Formula & Space group & Case & Method & Remark & Bulk modulus [GPa] \\
\hline
CsNa2As & R3m & - & MACE-MPA-0 (machine-learned potential) & - & 12 \\
NiRuCu6 & P4/mmm & - & PET-OMat-S (machine-learned potential) & - & 167 \\
TaW$_{5}$Re & Fmm2 & - & MACE-MPA-0 (machine-learned potential) & - & 346 \\
SrTl$_{2}$Se$_{2}$O$_{8}$ & R$\bar{3}$m & - & SevenNet-0 (machine-learned potential) & - & 14 \\
PdCu$_{2}$Li$_{2}$ & R$\bar{3}$m & - & PET-OMat-S (machine-learned potential) & - & 72 \\
Hf4Si2CN & P-3m1 & - & DFT-r2SCAN & - & 179 \\
Ag$_{5}$Pd$_{3}$ & P2/m & - & DFT-PBEsol & - & 147 \\
ZnSiBiSb & I212121 & - & DFT-r2SCAN & - & 52 \\
BaSr$_{2}$CaTe$_{4}$ & P2/m & - & DFT-r2SCAN & - & 35 \\
CsRb$_{3}$Gd$_{4}$S$_{8}$ & R$\bar{3}$m & same cell size and shape as CsRb$_{3}$Gd$_{4}$Se$_{8}$ & DFT-r2SCAN & - & 26 \\
Ag$_{2}$Ga$_{2}$STe$_{3}$ & P1 & P1 ordering, 58% unlike pairs & PET-OMAD-S (machine-learned potential) & - & 47 \\
Ga$_{3}$Se$_{2}$S & P3m1 & under 3 GPa pressure & PET-OMat-S+D3(BJ) (machine-learned potential) & - & 54 \\
Ta$_{5}$Mo$_{3}$ & P4/mmm & - & DFT-PBEsol & doubtful: it relaxed to a cell whose proportions differ from the given one's by over 8% & 233 \\
Hf$_{6}$Zn$_{7}$ & R$\bar{3}$m & - & DFT-PBEsol & - & 121 \\
CdCu$_{2}$I$_{4}$ & I$\bar{4}$2m & - & GFN1-xTB (tight binding) & - & 20 \\
TaPd$_{2}$Au & I4/mmm & same cell size and shape as TaPd$_{2}$Cu & DFT-HSE06 & - & 325 \\
Hf2Pt3Ni3 & Pmmm & - & MACE-MPA-0 (machine-learned potential) & - & 219 \\
Ag$_{2}$HgSnSe$_{2}$Te$_{2}$ & C2 & - & DFT-r2SCAN & - & 42 \\
CaPtGe$_{2}$ & R$\bar{3}$m & - & MACE-MPA-0 (machine-learned potential) & - & 65 \\
RbYbS2 & P63/mmc & - & DFT-r2SCAN & - & 49 \\
RbYbBr$_{3}$ & Pm$\bar{3}$m & - & DFT-PBEsol & - & 25 \\
TlCrO$_{2}$Cl$_{2}$ & Pmm2 & moments aligned ferromagnetically & rVV10 & - & 38 \\
L12 ZrIr$_{3}$ & Pm$\bar{3}$m & under 2 GPa pressure & BEEF-vdW & - & 267 \\
Nb$_{5}$MoSn$_{2}$ & P$\bar{4}$m2 & - & PET-OMat-S (machine-learned potential) & - & 159 \\